First-principles data

At the PBEsol (partly with r²SCAN force constants) + T-matrix and Boltzmann transport level, an Al-for-Zn substitution in ZnTe [F-43m] (1×10²⁰ cm⁻³ of defects in the +1 charge state, neglecting phonon-carrier scattering) (remark: the same calculation in r2SCAN missed its lab check on dopants that give free carriers; the defect's scattering is probably a little low) shows a mode-averaged phonon-defect scattering rate at 0.5 THz with only the interatomic force constants (IFCs) perturbed of 0.014 ns⁻¹, a mode-averaged phonon-defect scattering rate at 1 THz with only the interatomic force constants (IFCs) perturbed of 0.38 ns⁻¹, a mode-averaged phonon-defect scattering rate at 1.5 THz with only the interatomic force constants (IFCs) perturbed of 7.4 ns⁻¹ and a mode-averaged phonon-defect scattering rate at 2 THz with only the interatomic force constants (IFCs) perturbed of 8.0 ns⁻¹.
According to HSE06 (partly with r²SCAN force constants) + T-matrix and Boltzmann transport, a Fe-for-Si substitution in zinc-blende SiC (defect charge +2, spin moment 2 μ$_{B}$, concentration 1·10²⁰ cm⁻³, neglecting scattering by free electrons and holes) (remark: the same calculation in r2SCAN missed its lab check on dopants that give free carriers; the defect's scattering is probably a little low; leaves out scattering by the defect's spin or reorientation; from a small supercell, whose images affect the defect strongly) has a mode-averaged phonon-defect scattering rate at 2 THz with only the interatomic force constants (IFCs) perturbed of 0.16 ns⁻¹, a mode-averaged phonon-defect scattering rate at 3 THz with only the interatomic force constants (IFCs) perturbed of 0.86 ns⁻¹, a mode-averaged phonon-defect scattering rate at 4 THz with only the interatomic force constants (IFCs) perturbed of 2.8 ns⁻¹, a mode-averaged phonon-defect scattering rate at 6 THz with only the interatomic force constants (IFCs) perturbed of 15 ns⁻¹, a mode-averaged phonon-defect scattering rate at 8 THz with only the interatomic force constants (IFCs) perturbed of 85 ns⁻¹ and a mode-averaged phonon-defect scattering rate at 12 THz with only the interatomic force constants (IFCs) perturbed of 67 ns⁻¹.
At the r²SCAN + T-matrix and Boltzmann transport level, the Mo interstitial in zinc-blende BP (uncharged defects, concentration 1×10^20 cm^-3) (remark: this method missed its lab check; rough, as an atom is too loosely held to be harmonic) shows a mode-averaged phonon-defect scattering rate at 1.5 THz with only the interatomic force constants (IFCs) perturbed of 9.1 ns⁻¹, a mode-averaged phonon-defect scattering rate at 2 THz with only the interatomic force constants (IFCs) perturbed of 74 ns⁻¹, a mode-averaged phonon-defect scattering rate at 3 THz with only the interatomic force constants (IFCs) perturbed of 560 ns⁻¹, a mode-averaged phonon-defect scattering rate at 4 THz with only the interatomic force constants (IFCs) perturbed of 240 ns⁻¹, a mode-averaged phonon-defect scattering rate at 6 THz with only the interatomic force constants (IFCs) perturbed of 150 ns⁻¹ and a mode-averaged phonon-defect scattering rate at 8 THz with only the interatomic force constants (IFCs) perturbed of 190 ns⁻¹.
According to PBEsol (partly with r²SCAN force constants) + T-matrix and Boltzmann transport, the Si interstitial in cubic BN (1×10²⁰ cm⁻³ of defects in the +2 charge state, neglecting phonon-carrier scattering) (remark: the same calculation in r2SCAN missed its lab check on dopants that give free carriers; the defect's scattering is probably a little low; from a small supercell, whose images affect the defect strongly) has a mode-averaged phonon-defect scattering rate at 3 THz with only the interatomic force constants (IFCs) perturbed of 7.4 ns⁻¹, a mode-averaged phonon-defect scattering rate at 4 THz with only the interatomic force constants (IFCs) perturbed of 78 ns⁻¹, a mode-averaged phonon-defect scattering rate at 6 THz with only the interatomic force constants (IFCs) perturbed of 290 ns⁻¹, a mode-averaged phonon-defect scattering rate at 8 THz with only the interatomic force constants (IFCs) perturbed of 180 ns⁻¹, a mode-averaged phonon-defect scattering rate at 12 THz with only the interatomic force constants (IFCs) perturbed of 160 ns⁻¹ and a mode-averaged phonon-defect scattering rate at 16 THz with only the interatomic force constants (IFCs) perturbed of 180 ns⁻¹.
At the PBEsol (partly with r²SCAN force constants) + T-matrix and Boltzmann transport level, substitutional Mo in cubic diamond (C) (off-centre Mo configuration, q = +2, n$_{def}$ = 1 × 10^20 cm^-3, phonon–electron scattering omitted) (remark: the same calculation in r2SCAN missed its lab check on dopants that give free carriers; from a small supercell, whose images affect the defect strongly) shows a mode-averaged phonon-defect scattering rate at 4 THz with only the interatomic force constants (IFCs) perturbed of 0.54 ns⁻¹, a mode-averaged phonon-defect scattering rate at 6 THz with only the interatomic force constants (IFCs) perturbed of 2.9 ns⁻¹, a mode-averaged phonon-defect scattering rate at 8 THz with only the interatomic force constants (IFCs) perturbed of 11 ns⁻¹, a mode-averaged phonon-defect scattering rate at 12 THz with only the interatomic force constants (IFCs) perturbed of 110 ns⁻¹, a mode-averaged phonon-defect scattering rate at 16 THz with only the interatomic force constants (IFCs) perturbed of 180 ns⁻¹ and a mode-averaged phonon-defect scattering rate at 24 THz with only the interatomic force constants (IFCs) perturbed of 170 ns⁻¹.
According to PBEsol (partly with r²SCAN force constants) + T-matrix and Boltzmann transport, an As-for-Zn substitution in ZnInGaO$_{4}$ [R3m] (ordered host, 1×10²⁰ defects per cm³ in charge state +3, excluding free-carrier scattering) (remark: the same calculation in r2SCAN missed its lab check on dopants that give free carriers; the defect's scattering is probably a little low; the real, disordered material conducts heat much less well) has a mode-averaged phonon-defect scattering rate at 0.5 THz with only the interatomic force constants (IFCs) perturbed of 0.082 ns⁻¹ and a mode-averaged phonon-defect scattering rate at 1 THz with only the interatomic force constants (IFCs) perturbed of 1.8 ns⁻¹.